Simulation summary

scalar-relativistic r²SCAN gives the Zn–Sb pair (neutral atoms, isolated) (ΔE = E_pair − ΣE_atom, lowest electronic state identified) (remark: not checked against measurements) an interaction energy at a separation of 2.2 Å of 0.373 eV, an interaction energy at a separation of 2.4 Å of -0.130 eV and an interaction energy at a separation of 2.6 Å of -0.363 eV.
r²SCAN-D4//ωB97X-D3(BJ) predicts that the gas-phase dissociative ionization e⁻ + Rh(hfac)(CO)2 → Rh(CO)2⁺ + hfac + 2 e⁻ (hfac: hexafluoroacetylacetonato) (remark: not checked against measurements; a ground state's spin is unsure) has a 0 K thermochemical threshold energy of 12.50 eV.
transition-state theory on r²SCAN+rVV10 predicts that one H2 molecule in amorphous sp²-bonded BN (at one cell's bottleneck, in a ring of 8 B and 8 N atoms, centred 2.03 Å from the nearest atom of the undisturbed glass, closest contact H to B 2.16 Å) (remark: not checked against measurements; the glass is a bond-switching model; for the intact gas, which may also react with the glass; uncertain by an order of magnitude or more; a real film may be far more permeable) has a log10 permeability coefficient (mol m⁻¹ s⁻¹ Pa⁻¹) for that cell at 25 °C, dilute gas of -23.1, a log10 permeability coefficient (mol m⁻¹ s⁻¹ Pa⁻¹) for that cell at 200 °C, dilute gas of -19.4 and a log10 permeability coefficient (mol m⁻¹ s⁻¹ Pa⁻¹) for that cell at 400 °C, dilute gas of -17.5.
RPBE predicts that Zr segregant at the N-terminated Cu(111)/TiN(111) coincidence interface (Γ = 1/0.66 atoms/nm², 4:3 interface supercell, twisted by 30°, TiN lattice strained -2.4% and -2.4%) (remark: the same calculation in r2SCAN missed its lab check; an idealized interface, with no sites tried inside the TiN; the two sides sheared, so it depends on the coverage) has a change in ideal work of separation per segregant atom, Rice-Wang thermodynamic model, segregant on the Cu fracture surface (negative if embrittling) of 2.79 eV.
r²SCAN gives an extra Sn atom in FSG dielectric (SiOF) (7% F) (charge state +1, averaged over the lowest-energy site in each cell) (remark: the glass is a bond-switching model) a Bader charge on the Sn atom of 0.89 e and a net magnetic moment (spin) of 1 μB.
r²SCAN predicts that a Ga atom (bonded to 5 O; 3.83 Å from the defect) at an O vacancy (charge 0; the missing O was bonded to 1 In, 2 Ga and 1 Zn; nearest metals In at 1.2 Å, Ga at 1.7 Å, Ga at 2.3 Å, Zn at 2.6 Å and In at 3.6 Å) in a-InGaZnO4 cooled at a rate of 270 × 10¹² K/s (remark: such values missed their lab check; a learned potential made the glass) has a nuclear quadrupole coupling constant C_Q of ⁷¹Ga of 14.8 MHz and an EFG asymmetry parameter η of 0.88.
harmonic transition-state theory on rev-vdW-DF2 predicts that cleavage of hydrogen from surface-bound CH3CH(CH3)O, with CH3C(CH3)O and H both staying adsorbed, on Al3Ti(110) terminated by aluminum (remark: this method missed its lab check on barriers) has a 200 °C forward rate constant, log10(k/s⁻¹) of -1.7, a 300 °C forward rate constant, log10(k/s⁻¹) of 0.9, a 400 °C forward rate constant, log10(k/s⁻¹) of 2.8 and a 300 °C reverse rate constant per site at unit coverages, log10(k/s⁻¹) of 8.5.
HSE06 gives a Si vacancy near the SiO2/Si(001) interface (model 3) (8.8 Å into the Si from interface 2, at a site bonded to 4 Si) (remark: one site in one model; the defect moves or rebonds away from this site; this method missed its lab check) an isotropic Si-29 hyperfine coupling constant of the atom with the largest spin density, charge state -1 of -280.2 MHz.
DD-PBE0 on HSE06 geometries gives N on O's site next to a vacancy of O in monoclinic ZrO2 in P21/c (charge 0, spin 1/2, on the O site with 4 Zr at a mean 2.21 Å and the O site with 3 Zr at a mean 2.09 Å, about C1 symmetry, nucleus: Zr with 5 O at 2.06 to 2.29 Å and 1 N at 2.09 Å, 3.48 Å from the atom with the most spin) a Voronoi atomic spin population ρ of 0.187 electrons.
rev-vdW-DF2//r²SCAN+rVV10 predicts that tetrakis(dimethylamido)titanium adsorbed on amorphous TiO2 with 4.1 OH/nm² (1.46 nm² supercell) (remark: not checked against measurements; one patch of a glass that a learned potential made) has an energy of molecular adsorption, with negative values meaning bound of -1.49 eV.
ωB97X-D3(BJ) gives gaseous GeMe2I⁺ (singlet, cation of: iododimethylgermanium) a center–ligand internuclear distance R(Ge–C) of 1.912 Å, a distance between the germanium and iodine atoms of 2.391 Å, a C-Ge-C bond angle of 125 deg, a min ∠C-Ge-I of 117 deg and a largest C–Ge–I bond angle of 118 deg.
r²SCAN gives a substitutional P atom (P(Ir)) in Ir in Fm-3m (remark: not checked against measurements) a formation energy relative to the most stable P site of 0.00 eV.
r²SCAN+rVV10 gives the reaction MoOF4 → MoF4* + O* on clean TiN (100) facet (1.16 nm² supercell) a dTS(Mo–O) of the bond cleaved in the reaction of 2.55 Å and a lower limit of the transition-state imaginary frequency of 117 cm⁻¹.
transition-state theory on HSE06-D3(BJ)//r²SCAN+rVV10 predicts that the reaction O-H* + MoF6 → O-MoF5* + HF at a full inhibitor layer of (dimethylamino)trimethylsilane (bound by SiMe3(NMe2) + H* → SiC3H9* + C2H7N; 2.7 per nm²), less one molecule per cell, on amorphous Al2O3 with 7.2 OH per nm² (1.11 nm² cell, gas at 10 Pa) (remark: not checked against measurements; one patch of a glass that a learned potential made; the slab has a lower form; with estimated vibrations) has an activation energy of the reaction from the adsorbed state, from the local Arrhenius slope at 400 °C of 0.72 eV, a log10 k_fwd (k_fwd in s⁻¹, adsorbed reactant) at 400 °C of 7.9, a log10 of the rate constant of the reverse reaction in s⁻¹ at 400 °C of 2.7 and a log10 of the fraction of impinging molecules that react at 400 °C of -3.3.
HSE06 on r²SCAN geometries predicts that Ga-site Ca at an IDB* on the (10-10) plane in GaN in P63mc (net charge -1 e) (remark: not checked against measurements) has a segregation energy at the site closest to the fault plane (negative = bound) of -0.183 eV.
transition-state theory on r²SCAN+rVV10 predicts that the reaction HfCl4 → HfCl3* + Cl* at a full inhibitor layer of HCOOH (bound by HCOOH → CHO2* + ½ H2; 7.6 per nm²), less one molecule per cell, on pristine Ru(0001) (lateral cell area 1.57 nm², under 10 Pa of gas) (remark: not checked against measurements; a lower path may exist; from a constrained structure, not a true saddle; the inhibitors move aside, over an unknown barrier; the top may be a constrained point on the way into the layer; with estimated vibrations) has a log10 of the frequency factor for reaction of the adsorbed molecule in s⁻¹ at 250 °C of 13.5 and a log10 k_fwd (k_fwd in s⁻¹, adsorbed reactant) at 250 °C of -6.4.
rev-vdW-DF2 gives Mo(NH3)Cp adsorbed on Mo/N-terminated β-Mo2N(001) a Bader charge on the adsorbate (net) of 0.12 e, a work function change upon adsorption at one adsorbate per 1.08 nm² of -0.89 eV and an ω_max of the adsorbate (harmonic) of 3377 cm⁻¹.
r²SCAN predicts that wurtzite-type GaN substituted with zinc on 12.5% of the cation sites and compensating nitrogen vacancies on 4.17% of the nitrogen sites (0 GPa, Ga42Zn6N46 quasirandom supercell, single configuration) (remark: not checked against measurements) has a cell parameter a of 3.204 Å and a lattice parameter c of 5.215 Å.
r²SCAN gives a Ti interstitial defect (Ti(i)) in Ta2N in P-31m (remark: not checked against measurements; a lower, disordered structure isn't counted) an E_sol(Ti) vs. bulk Ti of 6.94 eV.
r²SCAN+rVV10 gives the band of the bend of OH bonded to Si (mixed with the Si-O stretch of OH bonded to Si; the lower in wavenumber of 2 such; one mode per cell) at the reacting site before the step O-H* + Mo(NtBu)2(NMe2)2 → O-Mo(NtBu)2(NMe2)* + HNMe2 on α-cristobalite SiO2(101) with a single-silanol density of 4.9 nm⁻² (cell area 1.6 nm²) (remark: such values missed their lab check in r2SCAN+rVV10) a harmonic frequency ω of 906 cm⁻¹.
RPBE//rev-vdW-DF2 gives the reaction CHOH* → COH* + H* on Ni(111) (remark: not checked against measurements) a reaction energy for separately adsorbed reactants and products of -0.70 eV.
LAK on r²SCAN geometries gives an In atom (neighbours O at 2.04, 2.11, 2.14, 2.19 and 2.19 Å; nearest metal In at 3.11 Å; 2.82 Å from the defect) at interstitial H (charge 0; as H on metal; nearest metals Zn at 1.7 Å, In at 2.2 Å, In at 2.8 Å, In at 3.0 Å and Ga at 3.2 Å) in In-Ga-Zn oxide (amorphous, 10:1:1 metal atomic ratio) (remark: a learned potential made the glass; the structure isn't a minimum in HSE06; the isotropic part lacks core polarization; this form is never the stable one in HSE06) an a_iso(¹¹⁵In) of -43.0 MHz, a ¹¹⁵In A-tensor principal value (smallest by absolute value) of -41.7 MHz, a ¹¹⁵In A-tensor principal value (middle by absolute value) of -42.7 MHz and a largest-magnitude principal value of the ¹¹⁵In hyperfine tensor of -44.6 MHz.
transition-state theory on optB88-vdW//r²SCAN+rVV10 predicts that the reaction Ta(NMe2)5 → Ta(NMe2)4* + NMe2* (Ta(NMe2)5 = pentakis(dimethylamido)tantalum) at a full inhibitor layer of acetylacetone (enol) (bound by Hacac → C5H7O2* + ½ H2; 2.7 per nm²), less one molecule per cell, on pristine W(110) (lateral cell area 1.48 nm², under 10 Pa of gas) (remark: not checked against measurements; a product has no bond to the surface, and might desorb; the product can fall back, so it assumes a further step that takes 1 s; with estimated vibrations) has a log₁₀ of the net reaction rate per surface site (s⁻¹) at 150 °C, side reactions ignored of -9.1, a log₁₀ of the net reaction rate per surface site (s⁻¹) at 250 °C, side reactions ignored of -8.7 and a log₁₀ of the net reaction rate per surface site (s⁻¹) at 350 °C, side reactions ignored of -9.7.
optB88-vdW//rev-vdW-DF2 gives the reaction Al(N(CH3)2)F2* → AlF2* + N(CH3)2* on Al/Ir-terminated IrAl(110) (remark: the same calculation in rev-vdW-DF2 missed its lab check) an Ea from the adsorbed reactant of 1.00 eV and an apparent activation energy relative to the gas-phase reactant of -1.73 eV.
r²SCAN+rVV10//rev-vdW-DF2 predicts that the reaction RuO4* → RuO3* + O* on Al-terminated RuAl(100) precovered with 16.7 O per nm² (surface cell area 1.07 nm²) (remark: the same calculation in rev-vdW-DF2 missed its lab check on clean surfaces' barriers; the layer has a lower arrangement that the search missed; the surface itself rearranges; may include the slab's own magnetism; the layer rearranges into a lower form than its reference; a reactant or product has no intact minimum; it binds differently on the clean surface) has a transition-state energy relative to that on the clean surface, both referenced to the gas phase of 3.06 eV.
r²SCAN+rVV10 predicts that the band of the Si-C stretch of CH3 bonded to Si (mixed with the wag of SiH2 bonded to C and Ge; one mode per cell) at the reacting site after the step SiH3CH3(g) → SiH2CH3* + H* (at the two atoms of one dimer (bare Ge and bare Ge)) on Si(001)-2×1 with all other surface sites capped by H (cell area 2.4 nm²) (remark: not checked against measurements; this method's intensities are noisy on Si and Ge, and weak ones by twofold or more; the product may have lower forms) has an IIR per cell (E ⊥ surface) of 13 km/mol.
r²SCAN+rVV10 predicts that a free-standing (001) film of 6 cation layers cut from polar orthorhombic (Pca21) Hf0.5Zr0.5O2 (polar axis c, Hf and Zr in alternate planes, with 2 H2O taken up on each face and 1 × (H⁺ taken off on the positive face and H⁺ added on the negative face) per 26 Å² cell) (remark: not checked against measurements) has an average bond length d_avg of O coordinated to 2 metal atoms at the surface with positive polarization charge of 2.02 Å, an average Bader charge on O atoms bonded to 2 cations at the positively polarized surface of -1.30 e, an average M–(μ_2-OH) bond length at the P+ surface of 2.17 Å and an average QTAIM charge of OH with 2 cation neighbors at the surface with positive polarization charge of -0.68 e.
HSE06 gives O interstitial near the amorphous Al2O3/amorphous InGaZnO4 interface (3.9 Å into the amorphous InGaZnO4 from interface 1, bonded to 1 Ga + 2 O at charge +2, bonded to 1 Ga + 2 In at charge -2) (remark: one site in one model) a M_tot (spin) for charge state -1 of 1 μB, a length of the shortest bond formed by the O atom, with In, charge state -1 of 2.096 Å, a q_IAO(O), charge state -1 of -0.48 e and a largest Hirshfeld atomic magnetic moment, on O, in charge state -1 of 0.82 μB.
PBEsol on r²SCAN+rVV10 geometries predicts that a free-standing β-Ga2O3 (-201) slab (C2/m phase) with 6 cation layers (hkl for a 12.2 × 3.0 × 5.8 Å cell, 2×1 in-plane cell, +2 H2O per face per 45 Å²) (remark: not checked against measurements; sensitive to the arrangement of H) has a magnitude of the vacuum potential step across the slab of 0.01 eV.
rev-vdW-DF2 gives atomic F overlayer on the Co-Si co-terminated (110) face of CoSi2 (surface cell area 1.21 nm²) (remark: not checked against measurements; the surface itself rearranges; lies above a mixture of thinner and denser layers in rev-vdW-DF2; may be far too high, as forms that rebuild the surface were set aside) a mean formation energy per adsorbate at 14.0 per nm², against F2(g) of -3.64 eV.
r²SCAN-D4//ωB97X-D3(BJ) gives the gas-phase ion-pair formation e⁻ + Hf(NMe2)(OMe) → Hf(NMe2)⁺ + OCH3⁻ + e⁻ (remark: not checked against measurements) a 0 K thermochemical threshold energy of 9.35 eV.
r²SCAN+rVV10//rev-vdW-DF2 predicts that the CuAl(110) surface in C2/m (outer planes as cut: Al/Cu/Cu/Cu at depths of 0.0/0.2/0.6/1.0 Å, axes: 12.1 × 4.1 × 6.9 Å) (remark: not checked against measurements) has an electron work function of 4.50 eV.